According to r2SCAN, an O atom (neighbours Ga at 1.82 Å (which has 4 O), Zn at 1.90 Å (4 O), Zn at 1.92 Å (3 O); 2.51 Å from the defect) at an O vacancy holding two H (charge +1; as two H on metals; the missing O was bonded to 3 In and 1 Zn; nearest metals Zn at 1.7 Å, In at 2.3 Å, In at 2.3 Å, In at 2.5 Å and Zn at 3.0 Å) in amorphous InGaZnO4 (remark: a learned potential made the glass; the structure isn't a minimum in HSE06; this form is never the stable one in HSE06) has a contact hyperfine parameter for O-17 of -28.9 MHz, a smallest-magnitude ¹⁷O A-tensor principal component of -18.7 MHz, a principal ¹⁷O HFCC (middle in magnitude) of -19.0 MHz and a largest-magnitude principal value of the ¹⁷O hyperfine tensor of -49.1 MHz.